Simulation summary

formula & space group & system & method & remark & principal ⁷Li hyperfine value (smallest in size) [MHz] & principal ⁷Li hyperfine value (middle in size) [MHz] & principal ⁷Li hyperfine value (largest in size) [MHz] \\
\hline
beta-Ga$_{2}$O$_{3}$ & C2/m & $\mathrm{F_{O}}$-$\mathrm{Li_{Ga}}$, charge +2, spin 3/2, on the Ga site with 4 O at a mean 1.84 Å and the O site with 4 Ga at a mean 2.01 Å, about Cs symmetry, nucleus: Li with 1 F at 1.79 Å and 3 O at 1.88 to 1.89 Å, part of the defect, 1.88 Å from the atom with the most spin & HSE06 & the ground state is unsure & -2.91 & -3.19 & -5.50 \\